First-principles data

Q: What does r2SCAN meta-GGA give for an O atom (bonded to 2 In and 1 Ga; 2.81 Å from the defect) at an O vacancy (charge +2; the missing O was bonded to 1 In and 2 Ga; nearest metals Ga at 1.9 Å, Ga at 2.0 Å, In at 2.4 Å, Ga at 3.3 Å and Ga at 3.5 Å) in low-density amorphous InGaZnO4 (4.75 g/cm³) (remark: not checked against measurements; a learned potential made the glass; without the cell's charged background, about 0.2 eV higher per unit of positive charge; with the core hole its sign may differ)?
A: The initial-state O 1s binding-energy shift (relative to its element's mean in the defect-free film) is 0.35 eV and the initial-state O 1s binding-energy shift (relative to the same atom without the defect) is 0.49 eV.